DFT results

monoclinic Si3GeSn2 (Cm)
functional: PBE
shortest distance between non-H atoms: 2.370 Å

monoclinic silicon (C2/m)
functional: PBE
shortest distance between non-H atoms: 2.326 Å

SnSi2Ge3 (Cm)
functional: PBEsol
shortest distance between non-H atoms: 2.349 Å

monoclinic GeSi3 (P21/m)
functional: PBE
shortest distance between non-H atoms: 2.369 Å

SiGe (C2/m)
functional: PBEsol
shortest distance between non-H atoms: 2.359 Å

monoclinic Ge4Si (C2/m)
functional: PBEsol
shortest distance between non-H atoms: 2.358 Å

monoclinic SnGe2 (C2/m)
functional: PBEsol
shortest distance between non-H atoms: 2.466 Å

SnGeSi (C2/m)
functional: PBEsol
shortest distance between non-H atoms: 2.407 Å

Ge7Si (C2/m)
functional: PBEsol
shortest distance between non-H atoms: 2.403 Å

monoclinic Sn2GeSi (C2/m)
functional: PBE
shortest distance between non-H atoms: 2.455 Å

monoclinic SnGe3 (C2/m)
functional: PBEsol
shortest distance between non-H atoms: 2.481 Å

monoclinic Sn2SiGe3 (Cm)
functional: PBE
shortest distance between non-H atoms: 2.437 Å